DFT results

crystal  symmetry  case  functional  VBM depth below vacuum [eV]
(110)-oriented Al3PN2 surface  Cmc21, no. 36  10.1 Å thick  PBE0@PBE  6.58
(11-20)-oriented Li2HCl surface  R-3m, no. 166  8.3 Å thick  r²SCAN  5.53